Simulation summary

* monoclinic HfO₂, space group P21/c, doped with barium (3.12% of cation sites) and containing 1.56% compensating oxygen vacancies, Hf₃₁BaO₆₃ SQS supercell, one configuration, matched to the polar phase's (111) plane at +1% biaxial strain, own lowest-energy orientation: r²SCAN+rVV10 (remark: not checked against measurements) energy relative to the polar o-phase (Pca2_1) film 27.1 meV per formula unit